Simulation summary

monoclinic Ca₂C₂At [C2/c] | PET-MAD-S 1.6 (machine-learned potential) (remark: without LO-TO splitting) | maximum zone-center phonon frequency (no LO-TO splitting) 1718 cm-1
orthorhombic Zn₂CdS₃ [Cmc2₁], (1 1 0) slab, d_slab = 17.5 Å | r²SCAN | computed Eg^dir 2.498 eV